DFT results

When Li12BaIn (space group Fm-3c) is calculated with a learned potential, on a structure that the potential relaxed and DFT didn't, the volume after relaxation with a machine-learning interatomic potential instead of DFT is 23.74 Å3/atom, the MLIP formation energy (MLIP-relaxed structure, no DFT relaxation) is -0.058 eV atom⁻¹ and the ΔE_MLIP vs. competing phases (MLIP-relaxed, not DFT-relaxed) is 30 meV per atom. When Ni4Be3Si3 (space group P-3m1) is calculated with a learned potential, on a structure that the potential relaxed and DFT didn't, the volume after relaxation with a machine-learning interatomic potential instead of DFT is 10.95 Å3/atom, the MLIP formation energy (MLIP-relaxed structure, no DFT relaxation) is -0.441 eV atom⁻¹ and the ΔE_MLIP vs. competing phases (MLIP-relaxed, not DFT-relaxed) is -2 meV per atom. When Be₂LiN (space group P-3m1) is calculated with a learned potential, on a structure that the potential relaxed and DFT didn't, the volume after relaxation with a machine-learning interatomic potential instead of DFT is 9.04 Å3/atom, the MLIP formation energy (MLIP-relaxed structure, no DFT relaxation) is -0.402 eV atom⁻¹ and the ΔE_MLIP vs. competing phases (MLIP-relaxed, not DFT-relaxed) is 365 meV per atom. When B₂Ca (space group P6/mmm) is calculated with a learned potential, on a structure that the potential relaxed and DFT didn't, the volume after relaxation with a machine-learning interatomic potential instead of DFT is 12.14 Å3/atom, the MLIP formation energy (MLIP-relaxed structure, no DFT relaxation) is -0.150 eV atom⁻¹ and the ΔE_MLIP vs. competing phases (MLIP-relaxed, not DFT-relaxed) is 195 meV per atom. We ran a learned potential, on a structure that the potential relaxed and DFT didn't on AlZnZr₃ (space group P2₁3) and found that its volume after relaxation with a machine-learning interatomic potential instead of DFT is 19.40 Å3/atom, its MLIP formation energy (MLIP-relaxed structure, no DFT relaxation) is -0.254 eV atom⁻¹ and its ΔE_MLIP vs. competing phases (MLIP-relaxed, not DFT-relaxed) is 95 meV per atom. When O₁₁P₂Si₂Zn₂ (space group P1) is calculated with a learned potential, on a structure that the potential relaxed and DFT didn't, the volume after relaxation with a machine-learning interatomic potential instead of DFT is 14.44 Å3/atom, the MLIP formation energy (MLIP-relaxed structure, no DFT relaxation) is -2.618 eV atom⁻¹ and the ΔE_MLIP vs. competing phases (MLIP-relaxed, not DFT-relaxed) is 31 meV per atom. When CuLiSi (space group P6₃/mmc) is calculated with a learned potential, on a structure that the potential relaxed and DFT didn't, the volume after relaxation with a machine-learning interatomic potential instead of DFT is 12.94 Å3/atom, the MLIP formation energy (MLIP-relaxed structure, no DFT relaxation) is -0.114 eV atom⁻¹ and the ΔE_MLIP vs. competing phases (MLIP-relaxed, not DFT-relaxed) is 82 meV per atom. When GeH₃K₃O (space group R3m) is calculated with a learned potential, on a structure that the potential relaxed and DFT didn't, the volume after relaxation with a machine-learning interatomic potential instead of DFT is 18.62 Å3/atom, the MLIP formation energy (MLIP-relaxed structure, no DFT relaxation) is -0.548 eV atom⁻¹ and the ΔE_MLIP vs. competing phases (MLIP-relaxed, not DFT-relaxed) is 152 meV per atom. When Ni₂PbTm (space group Fm-3m) is calculated with a learned potential, on a structure that the potential relaxed and DFT didn't, the volume after relaxation with a machine-learning interatomic potential instead of DFT is 16.70 Å3/atom, the MLIP formation energy (MLIP-relaxed structure, no DFT relaxation) is -0.351 eV atom⁻¹ and the ΔE_MLIP vs. competing phases (MLIP-relaxed, not DFT-relaxed) is 57 meV per atom. We ran a learned potential, on a structure that the potential relaxed and DFT didn't on Mg2IrH4 (space group P4/mmm) and found that its volume after relaxation with a machine-learning interatomic potential instead of DFT is 9.75 Å3/atom, its MLIP formation energy (MLIP-relaxed structure, no DFT relaxation) is -0.303 eV atom⁻¹ and its ΔE_MLIP vs. competing phases (MLIP-relaxed, not DFT-relaxed) is 75 meV per atom. When RhTaTe2 (space group Pmna) is calculated with a learned potential, on a structure that the potential relaxed and DFT didn't, the volume after relaxation with a machine-learning interatomic potential instead of DFT is 23.22 Å3/atom, the MLIP formation energy (MLIP-relaxed structure, no DFT relaxation) is -0.434 eV atom⁻¹ and the ΔE_MLIP vs. competing phases (MLIP-relaxed, not DFT-relaxed) is 87 meV per atom. When GaGeNi (space group Pbam) is calculated with a learned potential, on a structure that the potential relaxed and DFT didn't, the volume after relaxation with a machine-learning interatomic potential instead of DFT is 15.37 Å3/atom, the MLIP formation energy (MLIP-relaxed structure, no DFT relaxation) is -0.134 eV atom⁻¹ and the ΔE_MLIP vs. competing phases (MLIP-relaxed, not DFT-relaxed) is 201 meV per atom.